First-principles data

Crystal  Symmetry  System  Theory  Remark  Result
Al<sub>2</sub>NP  R3m  +3.38% shear strain between [0001] and [1-100]  MACE-MPA-0+D3(BJ) (machine-learned potential)  -  energy difference ΔE with respect to the unstrained lattice 2.695 meV per atom; τ 1.722 GPa
Mn2PtPd  Pmmm  +3.6% uniaxial strain along [100]  PET-OMat-S (machine-learned potential)  doubtful: it relaxed to a cell whose proportions differ from the given one's by over 8%  energy difference ΔE with respect to the unstrained lattice 3.798 meV per atom; stress along the uniaxial loading direction (positive for tension) 1.658 GPa
Cs<sub>2</sub>SnCdI<sub>6</sub>  P4/m  +1.5% biaxial strain in the (100) plane, other dimensions held  SevenNet-0 (machine-learned potential)  -  energy difference ΔE with respect to the unstrained lattice 2.415 meV per atom; ⟨σ<sub>∥</sub>⟩ (tension positive) 0.546 GPa
Hf2MoN3  P-3m1  +2.4% biaxial strain in the (0001) plane, other dimensions held  r2SCAN  doubtful  energy difference ΔE with respect to the unstrained lattice 19.65 meV per atom
MoSSe  P-6m2  +3.6% biaxial strain in the (0001) plane, other dimensions held  GFN1-xTB (tight binding)  doubtful: it relaxed to a cell whose proportions differ from the given one's by over 8%  energy difference ΔE with respect to the unstrained lattice 25.01 meV per atom; ⟨σ<sub>∥</sub>⟩ (tension positive) 5.494 GPa
In4AlP2Sb3  Imm2  -0.5% biaxial strain in the (001) plane  r2SCAN  -  energy difference ΔE with respect to the unstrained lattice 0.364 meV per atom; ⟨σ<sub>∥</sub>⟩ (tension positive) -0.390 GPa
BiSbIBr<sub>5</sub>  -  2D sheet, +0.75% biaxial strain in its plane  LDA  -  energy difference ΔE with respect to the unstrained lattice 0.355 meV per atom; mean in-plane 2D stress (positive = tensile) 0.121 N/m
monoclinic Cu<sub>2</sub>SnS<sub>3</sub>  -  -3.6% uniaxial strain along [010], other dimensions held  PBEsol  -  energy difference ΔE with respect to the unstrained lattice 10.60 meV per atom; stress along the uniaxial loading direction (positive for tension) -4.660 GPa
Cd<sub>2</sub>ZnTe<sub>3</sub>  Imm2  +1.5% uniaxial strain along [001]  MACE-MPA-0 (machine-learned potential)  -  energy difference ΔE with respect to the unstrained lattice 0.569 meV per atom; stress along the uniaxial loading direction (positive for tension) 0.364 GPa
alpha-CsSnI<sub>3</sub>  -  +1% uniaxial strain along [001]  PBEsol  -  energy difference ΔE with respect to the unstrained lattice 0.573 meV per atom; stress along the uniaxial loading direction (positive for tension) 0.418 GPa
ordered Hf<sub>0.25</sub>Ti<sub>0.75</sub>O<sub>2</sub>  C2/m  +1% biaxial strain in the (100) plane  PET-OMAD-S (machine-learned potential)  -  energy difference ΔE with respect to the unstrained lattice 2.095 meV per atom; ⟨σ<sub>∥</sub>⟩ (tension positive) 3.167 GPa
Fe3PtNi8  Pmmm  -3% biaxial strain in the (001) plane  MACE-MPA-0 (machine-learned potential)  -  energy difference ΔE with respect to the unstrained lattice 22.34 meV per atom; ⟨σ<sub>∥</sub>⟩ (tension positive) -10.98 GPa
ordered Sn<sub>0.5</sub>Ge<sub>0.5</sub>O<sub>2</sub>  Pmn2<sub>1</sub>  +2% biaxial strain in the (010) plane  vdW-DF-cx  -  energy difference ΔE with respect to the unstrained lattice 5.366 meV per atom; ⟨σ<sub>∥</sub>⟩ (tension positive) 4.123 GPa
Ag<sub>2</sub>Cd  I4/mmm  +1.5% biaxial strain in the (001) plane  PBEsol  doubtful  energy difference ΔE with respect to the unstrained lattice 2.410 meV per atom
MnRhGe  P-62m  -3% uniaxial strain along [1-100]  SevenNet-l3i5 (machine-learned potential)  -  energy difference ΔE with respect to the unstrained lattice 4.692 meV per atom; stress along the uniaxial loading direction (positive for tension) -3.189 GPa
TaWAl<sub>10</sub>  P312  +1.2% uniaxial strain along [11-20]  SevenNet-l3i5 (machine-learned potential)  -  energy difference ΔE with respect to the unstrained lattice 0.661 meV per atom; stress along the uniaxial loading direction (positive for tension) 1.109 GPa